Simulation summary

compound  space group  system  theory  remark  result
CdGeAsP(011) surface  I212121, #24  a half layer of As termination above Cd, from the bulk band edges  DFT-r2SCAN  -  electron affinity χ 3.95 eV
niobium molybdenum oxide (Nb2MoO8)  P1, #1  substitutional Fe on the Nb site (FeNb), crystallographic site 1a located at 0.37, 0.13, 0.26  DFT-HSE06  further charges may be stable  transition level ε(+/-) measured from the VBM 0.64 eV; transition level ε(+/-) measured down from the CBM 2.65 eV; transition level ε(-/2-) measured from the VBM 1.37 eV; transition level ε(-/2-) measured down from the CBM 1.92 eV
Pt2Al1.5In1.5  P-3m1, #164  randomly substituted solid solution  DFT-r2SCAN  -  formation enthalpy -0.79 eV/atom
olivine ferric phosphate(101) surface  Pnma, #62  2 O termination above O  r2SCAN+U  -  outward displacement of the outermost O atoms relative to the slab centre -0.07 Å
BAs (boron arsenide)  -  diffusion of interstitial Fe, zinc-blende, net charge 0, unpaired electrons: 2  RPA+ on HSE06's orbitals  this method missed its lab check  E_mig for diffusion in three dimensions 2.10 eV
Li4P2S6 (lithium hexathiohypodiphosphate)  P-3m1, #164  substitutional F on the S site (FS), 6i site at (0.44, 0.56, 0.75), under the growth conditions most favorable for the defect  r2SCAN with HSE06 band edges  further charges may be stable  defect formation energy at mid-gap 1.25 eV
MnCr2Se4  C2/m  (110) surface, ending in Se over Cr, from the bulk band edges  DFT-r2SCAN  -  electron affinity χ 4.73 eV
yttrium indium oxide (Y3InO6)  R-3, #148  H interstitial (H_i), at the chemical potential limit most favorable to the defect  r2SCAN with HSE06 band edges  -  defect formation energy ΔH_D,q (q = +1, E_F = E_V) -1.72 eV; defect formation energy ΔH_D,q (q = -1, E_F = E_V) 5.49 eV
β-selenium(IV) oxide  -  H interstitial (H_i)  r2SCAN+rVV10 with HSE06 band edges  The perfect crystal gains by a distortion that a defect or a carrier set off in another calculation, so it is probably unstable at 0 K, and these numbers are for the undistorted form  transition level ε(+/0) measured from the VBM 3.23 eV; transition level ε(+/0) measured down from the CBM 1.96 eV; transition level ε(0/-) measured from the VBM 3.26 eV; transition level ε(0/-) measured down from the CBM 1.94 eV
scandium aluminum nitride (ScAl7N8)  Cm, #8  substitutional C on the N site (CN), crystallographic site 4b, atomic coordinates (0.03, 0.26, 0.18)  r2SCAN with HSE06 band edges  further charges may be stable  number of unpaired electrons (q = +3) 0.00; number of unpaired electrons (q = +1) 0.00; number of unpaired electrons (q = 0) 1; number of unpaired electrons (q = -1) 0.00
magnesium tungsten oxide (Mg3WO6)  R-3, #148  (11-20) face, a half layer of Mg termination above O, from the bulk band edges  DFT-HSE06  -  ionisation energy 6.46 eV
CdZnSeS(10-12) surface  P3m1, #156  a half layer of S termination above Zn, from the bulk band edges  DFT-r2SCAN  -  electron affinity χ 4.93 eV